Simulation summary

Compound  Symmetry  Case  Method  Remark  Result
Mg1 O4 Sn1 Zn2  P-42m  -  PBE+D3  doubtful  hole mass (harmonic mean over directions) 1.698 m_e
O9 Pb3 Ti1 Zr2  Cmmm  -  LDA  doubtful  hole mass (harmonic mean over directions) 0.440 m_e
cinnabar (mercuric sulfide)  P3221  -3% biaxial strain parallel to (0001), zero out-of-plane strain  PBE+D3(BJ)  -  hole mass (harmonic mean over directions) 1.344 m_e; energy relative to the unstrained cell 7.978 meV/atom; mean in-plane stress, positive in tension -1.923 GPa
AlIn3PAs3  Pm  at 3 GPa  LAK  -  hole mass (harmonic mean over directions) 0.205 m_e
InAlMgO4  R3m  +4.5% shear strain between [11-20] and [0001]  r2SCAN+D3(BJ)-ATM  doubtful  hole mass (harmonic mean over directions) 2.161 m_e
O6 Pb1 Sn1 Sr2  Fm-3m  -  mBJ  doubtful  hole mass (harmonic mean over directions) 1.383 m_e
Mg6 S3 Se1 Te2  P31m  -  PBE  doubtful  hole mass (harmonic mean over directions) 0.551 m_e
ordered AlP0.25As0.75  Pmm2  -  PBEsol  doubtful  hole mass (harmonic mean over directions) 0.280 m_e
ordered Cd0.5Zn0.5Te  P-4m2  -  PBEsol+U  -  hole mass (harmonic mean over directions) 0.174 m_e
La1 O12 Sb5  R-3m  +1.5% biaxial strain parallel to (0001), zero out-of-plane strain  LDA  doubtful  hole mass (harmonic mean over directions) 2.123 m_e
SbNbC2  -  sheet, +2.4% uniaxial strain in its plane, at right angles to a shortest lattice vector, other dimensions held  GLLB-SC  -  hole mass (harmonic mean over directions) 0.785 m_e
Nb1 O6 Sb1 Sr2  I4/m  -  AM05  -  hole mass (harmonic mean over directions) 0.313 m_e
cesium silver indium chloride double perovskite  Fm-3m  -2% [111] uniaxial strain  mBJ  doubtful  hole mass (harmonic mean over directions) 0.931 m_e
Al1 In2 O6 Sc1  R3  -  r2SCAN  doubtful  hole mass (harmonic mean over directions) 2.293 m_e
ordered LiTa0.5Nb0.5O3  R3  ε = +2.4% along [11-20], all other strain components zero  PBEsol  -  hole mass (harmonic mean over directions) 2.027 m_e; energy relative to the unstrained cell 3.499 meV/atom; uniaxial stress, positive in tension 4.910 GPa
Ba2 O9 Pb1 Ti3  P-3m1  -  r2SCAN+rVV10  -  hole mass (harmonic mean over directions) 0.818 m_e